First-principles data

clean W(110) surface, reaction Ta(NMe2)5 → Ta(NMe2)4* + NMe2* (Ta(NMe2)5 = pentakis(dimethylamido)tantalum) at a full inhibitor layer of butanethiol (bound by BuSH → C4H9S* + ½ H2; 6.1 per nm²), less one molecule per cell,, 1.48 nm² supercell, gas pressure 10 Pa; transition-state theory on r2SCAN+rVV10 (remark: not checked against measurements; from a constrained structure, not a true saddle; the inhibitors move aside, over an unknown barrier; the reference layer relaxed to a lower form; with estimated vibrations); Arrhenius parameter E_a for the rate constant from the adsorbed state at 250 °C: 7.49 eV; lg(A/s⁻¹) for the forward reaction of the adsorbed reactant, T = 250 °C: 9.6; log10(k/s⁻¹) from the adsorbed state at 250 °C: -62.6; base-10 logarithm of the reactive sticking coefficient, 250 °C: -76.9
TiN(100) (clean surface), WOCl4 adsorbed on a full inhibitor layer of aniline (bound by aniline → C6H6N* + ½ H2; 4.5 per nm²), less one molecule per cell,, surface cell area 1.78 nm²; optB88-vdW//r2SCAN+rVV10 (remark: not checked against measurements); E_ads of the molecule (negative = bound): -3.31 eV
bare NiSi(010), in the setting Pnma, whose b is the shortest axis, reaction [C4H9S]* + MoO2Cl2 → Cl* + [C4H9S]MoO2Cl at a full inhibitor layer of butanethiol (bound by BuSH → C4H9S* + H*; 4.4 per nm²), less one molecule per cell,, 1.13 nm² cell; optB88-vdW//r2SCAN+rVV10 (remark: not checked against measurements; other bonds change too; the reference layer relaxed to a lower form; the slab has a lower form); reaction energy with the products still adsorbed, referenced to the separated reactants: -0.55 eV; net reaction energy with reactants and products at infinite separation: 0.38 eV
methylated amorphous SiO2 with 2.8 Si-CH3/nm² and 1.4 OH/nm² (model of SiOCH), reaction Ru(tmm)(CO)3 → Ru(tmm)(CO)2* + CO (Ru(tmm)(CO)3 = tricarbonyl(trimethylenemethane)ruthenium) at a full inhibitor layer of (3-aminopropyl)triethoxysilane (bound by APTES + H* → SiC7H18NO2* + C2H6O; 0.7 per nm²), surface cell area 1.45 nm²; r2SCAN+rVV10 (remark: one patch of a glass that a learned potential made; the slab may have a lower form); TS bond length of the reacting Ru–O pair: 2.91 angstrom; TS bond length of the reacting Ru–C pair: 3.05 angstrom
Si(110) surface with each topmost Si atom capped by one hydrogen atom, reaction Si-H* + HfCp(NMe2)3 → Si-Hf(C5H5)(NMe2)2* + HNMe2 (HfCp(NMe2)3 = (cyclopentadienyl)tris(dimethylamido)hafnium), surface cell area 1.25 nm²; ωB97M-V//r2SCAN+rVV10 (remark: not checked against measurements); net reaction energy with reactants and products at infinite separation: 0.04 eV
amorphous HfO2 with 6.7×10¹⁴ OH/cm², reaction O-H* + Hf(NMe2)4 → O-Hf(NMe2)3* + HNMe2 (Hf(NMe2)4 = tetrakis(dimethylamido)hafnium) at a full inhibitor layer of imidazole (bound by imidazole + OH* → C3H3N2* + H2O; 3.3 per nm²), surface cell area 1.19 nm²; r2SCAN+rVV10 (remark: not checked against measurements; one patch of a glass that a learned potential made); E_TS − E(separated reactants): -1.22 eV; increase in TS energy caused by the inhibitor, relative to the uninhibited surface, each at its best site: 0.84 eV; reaction energy with the products still adsorbed, referenced to the separated reactants: -1.87 eV; net reaction energy with reactants and products at infinite separation: -2.21 eV
OH-terminated wurtzite ZnO(0001) with a bridging hydroxyl density of 5.6 nm⁻², reaction O-H* + Hf(NMe2)4 → O-Hf(NMe2)3* + HNMe2 (Hf(NMe2)4 = tetrakis(dimethylamido)hafnium) at a full inhibitor layer of (dimethylamino)trimethylsilane (bound by SiMe3(NMe2) + H* → SiC3H9* + C2H7N; 2.8 per nm²), surface cell area 1.44 nm²; r2SCAN+rVV10 (remark: the polar slab has an unscreened field); Bader charge of the reacting O atom at the transition state: -1.30 e; Bader charge of the reacting H atom at the transition state: 0.51 e; Bader charge of the reacting Hf atom at the transition state: 2.48 e; Bader charge of the reacting N atom at the transition state: -1.24 e
clean Ru(0001) surface, reaction Ru(tmm)(CO)3 → Ru(tmm)(CO)2* + CO* (Ru(tmm)(CO)3 = tricarbonyl(trimethylenemethane)ruthenium) at a full inhibitor layer of 1,2-ethanedithiol (bound by ethanedithiol → C2H5S2* + ½ H2; 3.2 per nm²), surface cell area 1.57 nm²; rev-vdW-DF2//r2SCAN+rVV10 (remark: not checked against measurements; from a constrained structure, not a true saddle; the inhibitors move aside, over an unknown barrier; the top may be a constrained point on the way into the layer); E_TS − E(separated reactants): -0.02 eV; increase in TS energy caused by the inhibitor, relative to the uninhibited surface, each at its best site: 3.31 eV
amorphous MoO3 with 4.1 OH per nm² (a model of molybdenum's native oxide), H2O adsorbed on a full inhibitor layer of pyridine (bound by pyridine → C5H4N* + H*; 2.0 per nm²), 1.46 nm² cell, gas at 10 Pa; transition-state theory on HSE06-D3(BJ)//r2SCAN+rVV10 (remark: r2SCAN+rVV10 missed its lab check on layers' densities and losses; a structure isn't fully relaxed; its electronic state is in doubt; one patch of a glass that a learned potential made); log10 of the equilibrium fractional coverage of the molecular (non-dissociated) precursor state at 250 °C, ignoring its reactions: -12.5
Si(100)-(2×1) surface with two Cl per dimer (one on each atom) versus an amorphous SiO2 surface with 4.1 OH sites per nm², initial uptake of Si3H8 with no inhibitor, precursor pressure of 10 Pa; transition-state theory on r2SCAN+rVV10 (no better than guessing on published processes) (remark: this method missed its lab check on sticking probabilities; first steps on ideal surfaces, not a film's selectivity; one patch of a glass that a learned potential made; the limits are for a further step that takes 1 s or no time; the slab has a lower form; this approach missed its lab check on selectivity; uptake on Cl-terminated Si is rough); lower bound for the base-10 logarithm of the ratio of uptake rates on Cl-passivated Si versus SiO2 at 400 °C: -4.3; lower bound for the base-10 logarithm of the ratio of uptake rates on Cl-passivated Si versus SiO2 at 500 °C: -3.8; lower bound for the base-10 logarithm of the ratio of uptake rates on Cl-passivated Si versus SiO2 at 600 °C: -3.4; upper limit on the base-10 logarithm of the ratio of precursor uptake rates on chlorine-passivated silicon versus SiO2 at 400 °C: -3.1; upper limit on the base-10 logarithm of the ratio of precursor uptake rates on chlorine-passivated silicon versus SiO2 at 500 °C: -2.6; upper limit on the base-10 logarithm of the ratio of precursor uptake rates on chlorine-passivated silicon versus SiO2 at 600 °C: -2.2
bare Cu(111), dichlorodimethylsilane adsorbed, 0.88 nm² cell; r2SCAN+rVV10; Δμ per cell on adsorption (positive for positive end outward): 0.60 e Å; work function change upon adsorption: -1.21 eV; zero-point vibrational energy correction to E_ads: -0.01 eV; harmonic-limit adsorption entropy at 250 °C, 1 bar: -149 J/(mol K)
amorphous Al2O3 with 7.2×10¹⁴ OH/cm², reaction MoF6 → MoF5* + F* at a full inhibitor layer of (dimethylamino)trimethylsilane (bound by SiMe3(NMe2) + H* → SiC3H9* + C2H7N; 2.7 per nm²), 1.11 nm² supercell, gas pressure 10 Pa; transition-state theory on optB88-vdW//r2SCAN+rVV10 (remark: not checked against measurements; one patch of a glass that a learned potential made; the slab has a lower form; with estimated vibrations); log10 of the net rate per site in s⁻¹ at 250 °C, ignoring competing reactions: -19.0; log10 of the net rate per site in s⁻¹ at 400 °C, ignoring competing reactions: -15.0
disordered RuO2 layer on Ru(0001), with 3.8 OH per nm² (a model of ruthenium's native oxide), bis(ethylcyclopentadienyl)ruthenium adsorbed, 1.57 nm² cell; r2SCAN+rVV10 (remark: one patch of a glass that a learned potential made); minimum interatomic distance between Ru of the adsorbed molecule and H of the substrate surface: 2.49 angstrom; adsorbate net charge from Bader analysis: 0.17 e
amorphous Ta2O5 with 4.7 OH per nm², carrying the product of O-H* + RuCp2 → O-Ru(C5H5)* + CpH, reaction Ru(C5H5)* + H2 → RuH(C5H5)* + H* (with that H on an atom that held the fragment), 1.27 nm² cell, gas at 10 Pa; transition-state theory on optB88-vdW//r2SCAN+rVV10 (remark: not checked against measurements; a bond of the adsorbed molecule is much longer than in the gas; one patch of a glass that a learned potential made; the adsorbed and transition states count from slightly different forms of the surface; the slab has a lower form); Arrhenius parameter E_a for the rate constant from the adsorbed state at 250 °C: 1.17 eV; log10(k/s⁻¹) from the adsorbed state at 250 °C: 1.7; log10 of the site-normalised forward rate (s⁻¹) at 250 °C, reverse step neglected: -5.8
clean Pt(111) surface, tetrakis(dimethylamido)hafnium adsorbed on a full inhibitor layer of pyridine (bound by pyridine → C5H4N* + ½ H2; 4.2 per nm²), less one molecule per cell,, surface cell area 1.67 nm²; transition-state theory on rev-vdW-DF2//r2SCAN+rVV10 (remark: not checked against measurements; with estimated vibrations); log10[k_des,mol (s⁻¹)] at 150 °C: 12.4
wurtzite-structure (B4) CoO(0001) with 5.7 bridging OH per nm², standing in for the native oxide of cobalt, reaction Ru(tmm)(CO)3 → Ru(tmm)(CO)2* + CO (Ru(tmm)(CO)3 = tricarbonyl(trimethylenemethane)ruthenium) at a full inhibitor layer of butylphosphonic acid (bound by BuPO3H2 → PC4H10O3* + H*; 2.8 per nm²), 1.40 nm² supercell, gas pressure 10 Pa; transition-state theory on r2SCAN+rVV10 (remark: not checked against measurements; a product has no bond to the surface, and might desorb; with estimated vibrations); log10 of the net rate per site in s⁻¹ at 150 °C, ignoring competing reactions: -22.8; log10 of the net rate per site in s⁻¹ at 250 °C, ignoring competing reactions: -18.6; log10 of the net rate per site in s⁻¹ at 350 °C, ignoring competing reactions: -15.7